Calculations on tetragonal Ga3P2As (space group I-4m2, #119) with PBEsol yield a formation energy per atom of -0.37 eV per atom. With BLYP, we obtain for trigonal Sn2AuRh (space group P-3m1, #164) a formation energy per atom of -0.26 eV per atom.